Simulation summary

Calculations on gaseous TiCl3I with PBE0-D3(BJ) yield a r(Ti-Cl) between the central atom and the ligand of 2.163 Å, a r(Ti-I) between the central atom and the ligand of 2.532 Å, an intrinsic atomic orbital charge on the central Ti of 1.09 e and a Q$_{Bader}$ of the central Ti of 1.98 e.
Calculations on the gas-phase dissociative electron attachment e⁻ + RuHCl3 → RuCl3 + H⁻ with PBE0-D3(BJ)//ωB97X-D3(BJ) (remark: not checked against measurements; a ground state's spin is unsure) yield a thermodynamic threshold energy at 0 K of 1.63 eV.